orthorhombic IrCrSe [Cmcm, #63] was studied in PBEsol+DMFT, where its largest screened d-shell local moment in the paramagnetic phase equals 0.229 μB, its maximum instantaneous local moment of a d shell equals 1.998 μB and its quasiparticle mass enhancement 1/Z equals 1.231.

tetragonal AlCuMo [I4mm, #107] was studied in PET-OMAD-S (machine-learned potential), where its bulk modulus equals 168 GPa.

B5N4P [I-4] (+2.4% uniaxial strain along [001]) was studied in GFN1-xTB (tight binding), where its mean atomic volume equals 7.1 Å³/atom.

CsGeTeS2 [P1] was studied in DFT (PBEsol) (remark: doubtful), where its static dielectric constant κ equals 12.1.

tetragonal SnAl$_{4}$Pt [P4/mmm, #123] (keeping the PtAl$_{4}$Ge lattice) was studied in optB88-vdW, where its density of states N(E) averaged over approximately E$_{F}$ ± 0.2 eV equals 0.236 states/eV per atom.

Within vdW-DF3-opt1, monoclinic Mg$_{3}$BeSeTe$_{3}$ [Cm, #8] is found to have a calculated bandgap of 2.04 eV.

tetragonal Ga$_{4}$V$_{2}$Sc [I4/mmm, #139] was studied in r2SCAN+SOC, where its formation enthalpy equals -0.48 eV atom⁻¹.

Cu2STe [R3m] was studied in DFT (PBEsol) (remark: without LO-TO splitting), where its ω$_{max}$(Γ) equals 340 cm^-1.